First-principles data

a-In-Ga-O (cation ratio In:Ga = 3:1), O atom (bonded to 4 In; 3.98 Å from the defect) at an O vacancy with one H 3.6 Å away (charge -1; as H on metal; the missing O was bonded to 3 In and 1 Ga; the metals nearest to the vacant site are Ga at 1.3 Å, In at 1.7 Å, In at 2.6 Å, In at 2.6 Å and In at 3.7 Å) by HSE06 on r2SCAN geometries (remark: such values missed their lab check; a learned potential made the glass; metals trap two of the electrons, and in HSE06 such forms are almost never as stable as charge +1) → ¹⁷O quadrupolar coupling constant C_Q 1.71 MHz
a-InGaZnO (In:Ga:Zn = 10:1:1), O atom (bonded to 2 In and 1 Ga; to 2 In, 1 Ga and 1 Zn without the defect; 3.08 Å from the defect) at an O vacancy with one H 2.6 Å away (charge -1; as H on metal; the missing O was bonded to 3 In; the metals nearest to the vacant site are In at 1.9 Å, In at 2.2 Å, In at 2.3 Å, In at 2.9 Å and Zn at 3.2 Å) by HSE06 on r2SCAN geometries (remark: such values missed their lab check; a learned potential made the glass; it may ionize in a larger cell; metals trap two of the electrons, and in HSE06 such forms are almost never as stable as charge +1) → ¹⁷O quadrupolar coupling constant C_Q 4.36 MHz
amorphous Ga-Zn oxide (Ga:Zn = 5:1), O atom (neighbours Ga at 1.83 Å (which has 4 O), Zn at 1.91 Å (3 O), Ga at 1.99 Å (5 O); 2.87 Å from the defect) at an O vacancy holding one H (charge +1; as H on metal; the missing O was bonded to 2 Ga and 1 Zn; nearest metals Ga at 2.0 Å, Ga at 2.0 Å, Zn at 2.6 Å, Ga at 3.1 Å and Ga at 3.3 Å) by LAK on r2SCAN geometries (remark: such values missed their lab check; a learned potential made the glass) → ¹⁷O quadrupolar coupling constant C_Q 5.54 MHz, quadrupolar asymmetry 0.26
a-Ga-Zn-O (cation ratio Ga:Zn = 1:2), O atom (bonded to 1 Ga and 2 Zn; 2.92 Å from the defect) at interstitial H (charge -1; as H on metal; nearest metals Zn at 1.7 Å, Ga at 1.8 Å, Ga at 2.7 Å, Zn at 2.8 Å and Zn at 3.0 Å) by LAK on r2SCAN geometries (remark: such values missed their lab check; a learned potential made the glass; usually not the lowest form at this charge; includes a lasting rearrangement of the glass) → ¹⁷O quadrupolar coupling constant C_Q 3.79 MHz
amorphous Ga$_{2}$O$_{3}$, O atom (bonded to 2 Ga; 3.75 Å from the defect) at an O vacancy (charge 0; the missing O was bonded to 3 Ga; nearest metals Ga at 1.4 Å, Ga at 1.7 Å, Ga at 2.3 Å, Ga at 3.3 Å and Ga at 3.4 Å) by r2SCAN meta-GGA (remark: such values missed their lab check; a learned potential made the glass; includes a lasting rearrangement of the glass) → ¹⁷O quadrupolar coupling constant C_Q 5.82 MHz, quadrupolar asymmetry 0.80
amorphous InGaZnO$_{4}$, O atom (bonded to 1 In, 1 Ga and 1 Zn; 3.94 Å from the defect) at an O vacancy (charge +2; the missing O was bonded to 4 Zn; nearest metals Zn at 2.3 Å, Zn at 2.4 Å, Zn at 2.4 Å, Zn at 3.3 Å and Zn at 3.4 Å) by HSE06 on r2SCAN geometries (remark: such values missed their lab check; a learned potential made the glass) → ¹⁷O quadrupolar coupling constant C_Q 4.94 MHz
amorphous In-Zn oxide (In:Zn = 1:5), O atom (bonded to 4 Zn; 3.19 Å from the defect) at an O vacancy with one H 2.2 Å away (charge -1; as H on metal; the missing O was bonded to 4 Zn; the metals nearest to the vacant site are Zn at 1.6 Å, Zn at 1.6 Å, Zn at 1.9 Å, Zn at 2.3 Å and Zn at 3.4 Å) by HSE06 on r2SCAN geometries (remark: such values missed their lab check; a learned potential made the glass; it may ionize in a larger cell; metals trap two of the electrons, and in HSE06 such forms are almost never as stable as charge +1) → ¹⁷O quadrupolar coupling constant C_Q 1.81 MHz
a-In-Zn-O (cation ratio In:Zn = 1:1), O atom (bonded to 4 Zn; 3.51 Å from the defect) at an O vacancy with one H 2.0 Å away (charge -1; as H on metal; the missing O was bonded to 1 In and 3 Zn; the metals nearest to the vacant site are In at 1.6 Å, Zn at 1.9 Å, Zn at 2.1 Å, Zn at 2.6 Å and Zn at 3.3 Å) by LAK on r2SCAN geometries (remark: such values missed their lab check; a learned potential made the glass; it may ionize in a larger cell; metals trap two of the electrons, and in HSE06 such forms are almost never as stable as charge +1) → ¹⁷O quadrupolar coupling constant C_Q 2.44 MHz
amorphous In-Zn oxide (In:Zn = 1:2), O atom (bonded to 2 In and 1 Zn; to 2 In and 2 Zn without the defect; 3.09 Å from the defect) at an O vacancy holding one H (charge -1; as H on metal; the missing O was bonded to 2 In and 2 Zn; nearest metals Zn at 1.9 Å, In at 2.1 Å, Zn at 2.4 Å, In at 2.5 Å and Zn at 2.9 Å) by LAK on r2SCAN geometries (remark: such values missed their lab check; a learned potential made the glass; it may ionize in a larger cell; metals trap two of the electrons, and in HSE06 such forms are almost never as stable as charge +1; includes a lasting rearrangement of the glass; the sign means little, as η is near 1) → ¹⁷O quadrupolar coupling constant C_Q -2.70 MHz
a-InGaZnO (In:Ga:Zn = 1:3:6), O atom (bonded to 2 Ga and 1 Zn; 2.62 Å from the defect) at interstitial H (charge -1; as H on metal; nearest metals Zn at 1.6 Å, Zn at 1.7 Å, Zn at 2.8 Å, Zn at 2.8 Å and Ga at 2.9 Å) by HSE06 on r2SCAN geometries (remark: such values missed their lab check; a learned potential made the glass; usually not the lowest form at this charge; includes a lasting rearrangement of the glass) → ¹⁷O quadrupolar coupling constant C_Q 6.04 MHz
a-InGaZnO (In:Ga:Zn = 1:3:2), O atom (bonded to 1 Ga and 2 Zn; 3.18 Å from the defect) at an O vacancy with one H 3.8 Å away (charge -1; as H on metal; the missing O was bonded to 3 Ga; the metals nearest to the vacant site are Ga at 1.4 Å, In at 2.1 Å, Zn at 2.4 Å, Ga at 3.3 Å and Ga at 3.4 Å) by LAK on r2SCAN geometries (remark: such values missed their lab check; a learned potential made the glass; metals trap two of the electrons, and in HSE06 such forms are almost never as stable as charge +1) → ¹⁷O quadrupolar coupling constant C_Q 5.44 MHz
a-InGaZnO (In:Ga:Zn = 2:1:2), O atom (bonded to 3 In and 1 Ga; 2.75 Å from the defect) at interstitial H (charge -1; as H on metal; nearest metals In at 1.8 Å, Zn at 1.9 Å, Ga at 2.7 Å, Zn at 2.8 Å and In at 3.6 Å) by HSE06 on r2SCAN geometries (remark: such values missed their lab check; a learned potential made the glass; usually not the lowest form at this charge; includes a lasting rearrangement of the glass) → ¹⁷O quadrupolar coupling constant C_Q 3.59 MHz
a-InGaZnO (In:Ga:Zn = 1:1:2), O atom (bonded to 1 In, 1 Ga and 1 Zn; 3.62 Å from the defect) at an O vacancy with one H 3.1 Å away (charge -1; as H on metal; the missing O was bonded to 2 Ga and 1 Zn; the metals nearest to the vacant site are In at 1.8 Å, Zn at 2.1 Å, Ga at 2.7 Å, In at 3.0 Å and Ga at 3.1 Å) by HSE06 on r2SCAN geometries (remark: such values missed their lab check; a learned potential made the glass; it may ionize in a larger cell; metals trap two of the electrons, and in HSE06 such forms are almost never as stable as charge +1) → ¹⁷O quadrupolar coupling constant C_Q 4.79 MHz
a-InGaZnO (In:Ga:Zn = 3:1:1), O atom (bonded to 3 In and 1 Zn; to 3 In without the defect; 3.91 Å from the defect) at an O vacancy holding one H (charge +1; as H on metal; the missing O was bonded to 2 In and 2 Zn; nearest metals Zn at 1.5 Å, In at 2.2 Å, In at 2.3 Å, Zn at 2.3 Å and Zn at 3.4 Å) by HSE06 on r2SCAN geometries (remark: such values missed their lab check; a learned potential made the glass; the sign means little, as η is near 1) → ¹⁷O quadrupolar coupling constant C_Q -2.12 MHz
a-In-Zn-O (cation ratio In:Zn = 2:1), O atom (bonded to 4 In; to 4 In and 1 Zn without the defect; 3.73 Å from the defect) at interstitial H (charge +1; as a hydroxyl; nearest metals In at 2.6 Å, In at 2.7 Å, In at 2.8 Å, In at 2.9 Å and In at 3.0 Å) by HSE06 on r2SCAN geometries (remark: such values missed their lab check; a learned potential made the glass) → ¹⁷O quadrupolar coupling constant C_Q 1.63 MHz
amorphous In-Ga oxide (In:Ga = 1:5), O atom (bonded to 3 Ga; 2.94 Å from the defect) at an O vacancy (charge 0; the missing O was bonded to 1 In and 2 Ga; nearest metals Ga at 1.6 Å, Ga at 2.1 Å, In at 2.2 Å, Ga at 3.0 Å and Ga at 3.3 Å) by LAK on r2SCAN geometries (remark: such values missed their lab check; a learned potential made the glass) → ¹⁷O quadrupolar coupling constant C_Q 4.92 MHz
a-Ga-Zn-O (cation ratio Ga:Zn = 1:5), O atom (bonded to 1 Ga and 2 Zn at 1.85 to 1.98 Å), quenched structure 5, no defects by LAK on r2SCAN geometries (remark: such values missed their lab check; a learned potential made the glass) → ¹⁷O quadrupolar coupling constant C_Q 4.77 MHz
amorphous In-Ga-Zn oxide (In:Ga:Zn = 3:2:1), O atom (bonded to 1 In, 1 Ga and 1 Zn; 3.60 Å from the defect) at interstitial H (charge -1; as a hydroxyl; nearest metals Ga at 2.4 Å, In at 2.5 Å, In at 2.8 Å, In at 3.0 Å and In at 3.6 Å) by r2SCAN meta-GGA (remark: such values missed their lab check; a learned potential made the glass; it may ionize in a larger cell; metals trap two of the electrons, and in HSE06 such forms are almost never as stable as charge +1) → ¹⁷O quadrupolar coupling constant C_Q 5.45 MHz, quadrupolar asymmetry 0.67
a-InGaZnO (In:Ga:Zn = 1:2:1), O atom (bonded to 2 In, 1 Ga and 1 Zn; 2.70 Å from the defect) at an O vacancy holding one H (charge +1; as H on metal; the missing O was bonded to 2 In and 1 Ga; nearest metals Ga at 1.9 Å, In at 2.3 Å, In at 2.3 Å, Zn at 3.0 Å and In at 3.7 Å) by LAK on r2SCAN geometries (remark: such values missed their lab check; a learned potential made the glass) → ¹⁷O quadrupolar coupling constant C_Q -3.59 MHz
a-InGaZnO (In:Ga:Zn = 4:2:3), O atom (bonded to 1 In and 2 Ga; 2.60 Å from the defect) at an O vacancy with one H 3.7 Å away (charge -1; as H on metal; the missing O was bonded to 1 In, 1 Ga and 2 Zn; the metals nearest to the vacant site are Zn at 1.6 Å, In at 2.0 Å, In at 2.2 Å, Zn at 2.3 Å and Ga at 3.0 Å) by HSE06 on r2SCAN geometries (remark: such values missed their lab check; a learned potential made the glass; it may ionize in a larger cell; metals trap two of the electrons, and in HSE06 such forms are almost never as stable as charge +1) → ¹⁷O quadrupolar coupling constant C_Q 5.35 MHz
amorphous In-Ga oxide (In:Ga = 1:1), O atom (bonded to 2 In and 1 Ga; to 2 In and 2 Ga without the defect; 1.69 Å from the defect) at an O vacancy (charge +2; the missing O was bonded to 2 In and 1 Ga; nearest metals In at 1.9 Å, In at 2.3 Å, Ga at 2.6 Å, Ga at 3.1 Å and In at 3.2 Å) by HSE06 on r2SCAN geometries (remark: such values missed their lab check; a learned potential made the glass) → ¹⁷O quadrupolar coupling constant C_Q -1.66 MHz
a-In-Zn-O (cation ratio In:Zn = 5:1), O atom (bonded to 3 In; 2.99 Å from the defect) at an O vacancy (charge 0; the missing O was bonded to 4 In; nearest metals In at 1.9 Å, In at 2.3 Å, In at 2.5 Å, In at 2.7 Å and Zn at 3.1 Å) by r2SCAN meta-GGA (remark: such values missed their lab check; a learned potential made the glass; it may ionize in a larger cell) → ¹⁷O quadrupolar coupling constant C_Q 3.21 MHz, quadrupolar asymmetry 0.37
a-Ga-Zn-O (cation ratio Ga:Zn = 1:1), O atom (bonded to 2 Ga and 2 Zn; 3.35 Å from the defect) at interstitial H (charge +1; as a hydroxyl; nearest metals Ga at 2.4 Å, Zn at 2.4 Å, Ga at 2.7 Å, Ga at 2.7 Å and Zn at 2.9 Å) by LAK on r2SCAN geometries (remark: such values missed their lab check; a learned potential made the glass; includes a lasting rearrangement of the glass) → ¹⁷O quadrupolar coupling constant C_Q 3.86 MHz
a-In-Ga-O (cation ratio In:Ga = 2:1), O atom (bonded to 4 In; 2.38 Å from the defect) at an O vacancy (charge +2; the missing O was bonded to 4 In; nearest metals In at 2.1 Å, In at 2.2 Å, In at 2.4 Å, In at 2.7 Å and In at 3.2 Å) by HSE06 on r2SCAN geometries (remark: such values missed their lab check; a learned potential made the glass) → ¹⁷O quadrupolar coupling constant C_Q 1.76 MHz